At the DFT (PBEsol) level, randomly placed interstitial B atoms in CuAl2 in I4/mcm (11.9 per 100 lattice sites) (remark: the interstitials may not be on their most stable site) shows a closest B···B contact of 3.00 angstrom, a shortest B–Cu distance of 2.07 angstrom, a shortest B–Al distance of 2.04 angstrom, a closest Cu···Cu contact of 2.35 angstrom, a shortest Cu–Al distance of 2.36 angstrom and a closest Al···Al contact of 2.49 angstrom.